DFT results

Compound  Space group  Case  Method  Result
CuInSSe  I2_12_12_1  uniaxial strain ε = -1.5% along [001]  r2SCAN  longest distance from In to its first shell of neighbours 2.593 Å; mean transverse strain 0.597 %
super-Cmcm indium antimonide  -  uniaxial strain ε = +1.2% along [100]  PBEsol  longest distance from In to its first shell of neighbours 3.516 Å; mean transverse strain -0.095 %
InAl2P3  Imm2  +2.4% isotropic strain within the (001) plane  PBEsol  longest distance from In to its first shell of neighbours 2.564 Å; strain normal to the (001) plane -2.623 %
InGa2BSb3P  Cm  +2% biaxial strain in the (010) plane  r2SCAN  longest distance from In to its first shell of neighbours 2.774 Å; strain normal to the (010) plane -1.622 %
ZnPt2In  Pmm2  +1% biaxial strain in the (010) plane  r2SCAN  longest distance from In to its first shell of neighbours 3.062 Å; strain normal to the (010) plane -1.049 %
ordered InTe0.5S0.5  Pmn2_1  uniaxial strain ε = -1.2% along [001]  PBEsol  longest distance from In to its first shell of neighbours 2.861 Å; mean transverse strain 0.736 %
In5As2Sb3  Imm2  -3% biaxial strain in the (001) plane  r2SCAN  longest distance from In to its first shell of neighbours 2.815 Å; strain normal to the (001) plane 3.159 %
brownmillerite-type Sr2In2O5  -  uniaxial strain ε = +1% along [001]  r2SCAN  longest distance from In to its first shell of neighbours 2.257 Å; mean transverse strain -0.276 %
InGa5Te3Se3  Cm  +1% uniaxial strain along [010]  r2SCAN+D3(BJ)  longest distance from In to its first shell of neighbours 2.821 Å; mean transverse strain -0.315 %
BiIn2SbTe6  Pm  -1.5% isotropic strain within the (001) plane  r2SCAN+D3(BJ)  longest distance from In to its first shell of neighbours 3.120 Å; strain normal to the (001) plane 1.577 %
indium oxide (In2O3)  C2/m  uniaxial strain ε = -3% along [100]  HSE06  longest distance from In to its first shell of neighbours 2.474 Å; mean transverse strain 1.358 %
InGa2N3  Imm2  -  PBEsol  longest distance from In to its first shell of neighbours 2.153 Å